compound; symmetry; functional; shear elastic modulus [GPa]; Young's modulus E [GPa]
Rh3Ru2; R-3m; r²SCAN; 152; 390
Ni10Ir5OsTe32; C2/m; r²SCAN; 21; 55
V2ScO4; P3_1; r²SCAN; 87; 221
MgPt2Cu; P4/mmm; r²SCAN; 70; 185